gaseous PtMe2(PMe3), name: dimethyl(trimethylphosphine)platinum | ωB97X-D3(BJ) | Hirshfeld charge on the Pt atom: 0.15 e | least positive Hirshfeld charge on one methyl ligand: -0.26 e | most positive Hirshfeld charge on one methyl ligand: -0.09 e | Hirshfeld charge on the trimethylphosphine ligand: 0.20 e